Q: What does DFT (LDA) give for a (0001) surface slab of MoV4 (about 9 Å thick ({111} on the underlying cubic axes), with Ta for the outermost V)?
A: The vacuum work function is 3.66 eV.

Task: estimate the PBEsol+DMFT result for the (100) surface plane of Ni3Rh (No. 139) (5.3 Å film).
Answer: calculated energy band gap 0.00 eV

Q: What does hybrid DFT (HSE06) give for a Sn-for-Ga substitution (site 4 of 4) in ordered Ga0.7Al0.3 (No. 2) (1 in 28) (remark: doubtful: it includes the strain energy of another functional's geometry)?
A: The substitutional energy is 0.29 eV.

Task: estimate the DFT (PBEsol) result for a neutral missing S atom (site 2 of 4) in ordered Cd0.875Hg0.125S0.5Se0.5 (No. 1) (32-atom cell, from the pure elements).
Answer: E_f 2.14 eV

Q: What does hybrid DFT (HSE06) give for a neutral interstitial H atom in InSb2O4Br (No. 123) (32-atom cell, from the pure elements) (remark: doubtful: it includes the strain energy of another functional's geometry)?
A: The E_f is 1.87 eV.

Task: estimate the DFT (PBEsol) result for the (11-20) surface of La2CoSi (R3m) (8.1 Å film).
Answer: vacuum work function 3.18 eV

Task: estimate the hybrid DFT (HSE06) result for Po3Se (No. 229).
Answer: density of electronic states g(E) within roughly 0.4 eV on either side of the Fermi level 0.568 states/eV per atom and maximum zone-centre phonon frequency ω_max of the modelled cell 116.2 cm⁻¹

Q: What does DFT (r2SCAN) give for AlCu2Ni (No. 123)?
A: The formation energy from the elements is -0.29 eV atom⁻¹.

Q: What does v2-sregTM give for the (100) surface plane of SnTe3 (No. 129) (11.0 Å film)?
A: The calculated energy band gap is 0.00 eV.

Q: What does hybrid DFT (HSE06) give for a neutral missing Sr atom in Rh2SrP2 (No. 139) (25-atom cell)?
A: The density of electronic states g(E) within roughly 0.4 eV on either side of the Fermi level is 0.429 states/eV per atom.

Task: estimate the DFT (r2SCAN) result for the (11-20) surface plane of WNbTa2C2 (No. 156) (4.6 Å film).
Answer: vacuum work function 3.63 eV

Task: estimate the HISS result for a (100) surface slab of Zn2Mg2Ca3 (about 11 Å thick (on the ordered crystal's own axes), with Cd for the outermost Mg).
Answer: vacuum work function 3.26 eV

Q: What does hybrid DFT (HSE06) give for SrMgSe2 (R-3m)?
A: The calculated largest gap near E_F is 3.206 eV and the calculated gap between the highest occupied and lowest unoccupied levels is 3.206 eV.

Task: estimate the DFT (PBEsol) result for the neutral P self-interstitial in Pt2YBaP2 (No. 164) (24-atom cell).
Answer: density of electronic states g(E) within roughly 0.4 eV on either side of the Fermi level 0.394 states/eV per atom

Task: estimate the DFT (r2SCAN) result for the (10-10) surface of LaNi2Ga (P63/mmc) (7.2 Å film).
Answer: vacuum work function 3.30 eV

Task: estimate the HSE12s result for a (110) film of Pd2AuBi (about 9 Å thick, with Ag for the outermost Au) (remark: doubtful).
Answer: density of electronic states g(E) within roughly 0.2 eV on either side of the Fermi level 0.371 states/eV per atom

Task: estimate the PBEsol+DMFT result for a Mo-for-Ag substitution in chalcopyrite InAgS2 (1 in 8).
Answer: largest persistent d-electron local moment in the paramagnet 0.410 μB and largest instantaneous d-shell magnetic moment 1.606 μB

Q: What does DFT (r2SCAN) give for a neutral Ni vacancy (next to 8 Al, 5 Ni and 1 Ru) in RuCo2Ni3Al6 (Pmm2) (24-atom cell)?
A: The density of electronic states g(E) within roughly 0.4 eV on either side of the Fermi level is 0.351 states/eV per atom and the degree of spin polarisation around E_F is 12.20 %.

Task: estimate the DFT (r2SCAN) result for the (100) surface of BaVNiAs2 (I-4m2) (4.0 Å film).
Answer: electron affinity χ 3.92 eV

Task: estimate the HISS result for PdGeBi (No. 12).
Answer: calculated energy band gap 0.00 eV

Q: What does DFT (PBEsol) give for Au6Sr2Ba (No. 191)?
A: The compression modulus is 58 GPa.

Q: What does DFT (PBEsol) give for Pb substituting for Na in Na2HgSe2 (I4/mmm) (1 in 10)?
A: The net magnetic moment of the simulation cell (spin only) is 0.926 μB and the maximum local spin moment is 0.091 μB.

Q: What does r2SCAN+SOC give for a neutral missing Ag atom (site 3 of 3) in Ag3Pt2 (No. 10) (30-atom cell, Pt-rich) (remark: doubtful: it includes the strain energy of another functional's geometry)?
A: The E_f is 0.99 eV.

Q: What does hybrid DFT (HSE06) give for the (100) surface plane of Cu5Pt4Ge (No. 2) (8.5 Å film) (remark: doubtful: the average over energy may be far from the value at the Fermi level itself, and can even change the other way)?
A: The density of electronic states g(E) within roughly 0.2 eV on either side of the Fermi level is 0.254 states/eV per atom.